Calculated properties

With HSE06+rVV10 on r²SCAN+rVV10 geometries, we obtain for a lone Hf atom on a free-standing graphene membrane with a divacancy, 4 of its perimeter carbon atoms being replaced by O (remark: the same calculation in r2SCAN+rVV10 missed its lab check; a lower state that displaces an atom of the sheet isn't counted) a depth of the deepest binding site below the free-atom energy (positive if bound) of 5.70 eV and an energy relative to an adatom on the pristine sheet at its deepest site of -4.08 eV.
With RPBE//rev-vdW-DF2, we obtain for rhodium(III) oxide(II) (remark: not checked against measurements) a Gf at 200 °C vs. solid Rh and O2 gas at 1 bar (harmonic) of -0.188 eV atom⁻¹, a Gf at 300 °C vs. solid Rh and O2 gas at 1 bar (harmonic) of -0.128 eV atom⁻¹ and a Gf at 400 °C vs. solid Rh and O2 gas at 1 bar (harmonic) of -0.069 eV atom⁻¹.